Computed values

According to r2SCAN meta-GGA, a nearest-neighbor Pt$_{\mathrm{Si}}$–Na$_{\mathrm{i}}$ pair in diamond cubic Si (overall spin moment 1 μB when the defect charge is 0, 0 μB when it is -1) (remark: the spin is unsure; such energies were too low in their lab check) has a vertical photoionization energy (electron release from charge -1) of 0.19 eV and a vertical emission energy if radiative (hole capture at charge -1) of 0.59 eV.

According to detailed balance with unit sticking on r²SCAN+rVV10//rev-vdW-DF2, SiH3N(C(CH3)(NCH(CH3)2))(CH(CH3)2) adsorbed on Si-terminated NiSi2(111) (remark: the same calculation in rev-vdW-DF2 missed its lab check on binding energies) has a log10 of the desorption rate constant in s⁻¹ (200 °C) of 11.6, a log10 of the desorption rate constant in s⁻¹ (300 °C) of 12.7 and a log10 of the desorption rate constant in s⁻¹ (400 °C) of 13.4.

At the transition-state theory on HSE06-D3(BJ)//r²SCAN+rVV10 with a ωB97M-V cluster correction level, the etch step (*O)3Si(OCH3) + HF(g) → (*O)2SiF(OCH3) + *OH (HF breaking the Si-O back bond) on single-silanol-terminated (101) surface of α-cristobalite SiO$_{2}$ with a hydroxyl density of 4.9 nm⁻² (1.63 nm² supercell) (remark: r2SCAN+rVV10 missed its lab check on barriers) shows a log10 of the rate of crossing the barrier in s⁻¹ (from the gas at 1 Torr, per free site, 250 °C) of -7.1, a log10 of the rate of crossing the barrier in s⁻¹ (from the gas at 1 Torr, per free site, 600 °C) of -3.3, a log10 of the rate constant of crossing the barrier in s⁻¹ (from the adsorbed state, 25 °C) of -14.6, a log10 of the rate constant of crossing the barrier in s⁻¹ (from the adsorbed state, 250 °C) of -2.9 and a log10 of the rate constant of crossing the barrier in s⁻¹ (from the adsorbed state, 600 °C) of 3.3.

According to rev-vdW-DF2, cyclo[CH$_{2}$CH$_{2}$CH$_{2}$CH$_{2}$CH]* → cyclo[CH$_{2}$CH$_{2}$CH$_{2}$CHCH]* + H* on the Sc/Si-terminated ScSi(010) surface (axes c < a < b) (remark: not checked against measurements; the program warned about an electronic state) has a reaction energy (each species adsorbed separately) of 0.39 eV.

According to LAK on r²SCAN geometries, an O atom (bonded to 2 In and 2 Zn; 3.31 Å from the defect) at an O vacancy holding one H (charge +1; as H on metal; the missing O was bonded to 1 Ga and 2 Zn; nearest metals Ga at 1.9 Å, Zn at 2.0 Å, Zn at 2.3 Å, In at 3.0 Å and Ga at 3.4 Å) in amorphous multicomponent oxide with In, Ga and Zn cations in a mole ratio of 5:1:3 (remark: such values missed their lab check; a learned potential made the glass) has a quadrupole coupling C_Q of ¹⁷O of 1.54 MHz.

At the ωB97M-V/SMD//B3LYP-D4 level, the aqueous oxidation of the Ge-Ge bond of Ge(GeH3)F2-GeH3 (a cluster model of germanium) by HO2⁻ (3 further explicit waters, etchant at 1 mol/L, multistep oxidation) (remark: this method missed its lab check; no saddle was found, so a constrained structure stands in for it) shows a Gibbs energy of the first transition state relative to the separated reactants (Ge-O forms, 25 °C) of 17.9 kJ/mol.

According to PBE0-D3(BJ), the gas-phase reaction TaBr2 → TaBr + Br (remark: a ground state's spin is unsure) has a Ta-Br distance to the leaving ligand in the reactant of 2.422 Å, a total Wiberg-Mayer bond order to the leaving ligand of 1.03, a relaxed force constant of the bond that breaks of 222 N/m, a Bader charge on the leaving ligand in the reactant of -0.59 e and an electronic dissociation energy to unrelaxed fragments of 496 kJ/mol.

At the HSE06 on r²SCAN+rVV10 geometries level, antiparallel bilayer SnS$_{2}$ with AbC AcB stacking (2 GPa out-of-plane compression, bottom-to-top site notation, anions capitalized) (remark: not checked against measurements) shows a mean electrostatic potential at the upper layer's atoms minus the lower's of 18.4 mV.

According to LAK on r²SCAN geometries, InGaZnO4 (R3m) with Sb on 6.25% of the Zn sites (7.7×10²⁰ cm⁻³) (crystal with Ga and Zn in separate layers, periodic array of neutral dopants, at the undoped r2SCAN lattice, site symmetry m, no spin-orbit coupling) (remark: not checked against measurements) has a Fermi level above the conduction band edge (undoped host with as many electrons in jellium) of 0.973 eV.

At the r²SCAN+rVV10 with HSE06 band edges level, Gd$_{\mathrm{Cd}}$ in wurtzite CdSe (P6$_{3}$mc) (each chemical potential set to the energy per atom of the pure element) (remark: the guest's 4f shell is frozen; not checked against measurements) shows a formation energy with Fermi level in mid gap of -2.96 eV and a most stable charge with Fermi level in mid gap of 1 e.

According to DD-RSH-CAM, Ru$_{\mathrm{B}}$ in zinc-blende BAs has a distance from the Ru atom to its nearest neighbour, As (charge 0) of 2.25 Å, a displacement of the Ru atom from the lattice site (charge 0) of 0.11 Å, a distance from the Ru atom to its nearest neighbour, As (charge -1) of 2.22 Å and a displacement of the Ru atom from the lattice site (charge -1) of 0.35 Å.

At the ωB97M-V//ωB97X-D3(BJ) level, gaseous ZnEt2(NH3) (name: amminediethylzinc) (remark: not checked against measurements) shows a vertical ionization energy of 8.02 eV and an adiabatic ionization energy of 7.22 eV.

According to one-shot HSE06 on r²SCAN+rVV10 orbitals and geometries, a free-standing (01-11) film of 6 cation layers cut from hexagonal (P-3m1) La2O3 (planes indexed in a 3.9 × 3.9 × 6.1 Å lattice, (2×1) surface mesh, loading of 1 H$_{2}$O/55 Å² on each face) (remark: not checked against measurements; sensitive to the arrangement of H; the k-mesh can miss a band edge) has an ionisation energy (mean of both faces) of 5.96 eV, an electron affinity (mean of both faces) of 0.85 eV and a calculated band gap (counting any surface states) of 5.12 eV.

According to r²SCAN+rVV10, a Cl atom (bonded to Cl, and to N of the surface) of intact adsorbed Cl2 on amorphous Si$_{3}$N$_{4}$ (NH$_{2}$: 4.3 nm⁻², NH: 4.3 nm⁻²) (θ = 0.86 nm⁻²) (remark: one small patch, and a learned potential made the glass; the surface is metastable, as it has a lower form) has a bond length Cl-Cl of 2.27 Å, a bond length Cl-N (to the surface) of 2.10 Å and a height above the adsorbate-free surface's top heavy atom of -0.1 Å.

At the PBEsol (partly with r²SCAN force constants) + T-matrix and Boltzmann transport level, Be on Al's site in AlSb (F-43m) (charge -1, no free-carrier scattering) (remark: the same calculation in r2SCAN missed its lab check on dopants that give free carriers; the defect's scattering is probably a little low) shows a threshold defect concentration (lowering the lattice thermal conductivity at 300 K by 10%) of 5.3e+19 cm⁻³ and a threshold defect concentration (lowering the lattice thermal conductivity at 300 K by 50%) of 1e+21 cm⁻³.

At the ωB97M-V//r²SCAN+rVV10 level, the reaction Hf(OCH3)4* → Hf vacancy + Hf(OCH3)4(g) at a top Hf atom (originally bonded to already come out onto the surface, 6.3 Å from its site, and has 6 F) on fluorinated ($\bar{1}$11) surface of monoclinic HfO$_{2}$ with 18.3 F atoms per nm² (on a reconstructed surface, cell area 1.31 nm²) (remark: not checked against measurements; includes a rearrangement of the surface; the surface has many rebuilt forms, and lower ones may exist; the surface is metastable, as it has a lower form) shows a desorption energy of the etch product of 4.19 eV.